Computed values

Crystal & Space group & Case & Method & Result \\
\hline
TaWMo2Se8 & Pmm2 & +2.25% biaxial strain in the (010) plane & GFN1-xTB (tight binding) & theoretical band gap E$_{g}$ 0.00 eV \\
TiSiC$_{2}$ & P3m1 & -0.8% uniaxial strain along [1-100] & r²SCAN & theoretical minimum direct energy gap 1.161 eV \\